DFT results

Formula  Space group  Case  Functional  Result
tetragonal SrZrO3  I4/mcm  -3% uniaxial strain along [110]  rigid-ion Morse (force field)  total energy per atom referenced to zero strain 13.36 meV atom⁻¹; uniaxial normal stress (compression negative) -10.43 GPa
alpha-gallium(III) nitride  -  -1% biaxial strain in the (0001) plane  PET-MAD-S 1.6 (machine-learned potential)  total energy per atom referenced to zero strain 3.200 meV atom⁻¹; average in-plane normal stress (+ tensile, − compressive) -4.500 GPa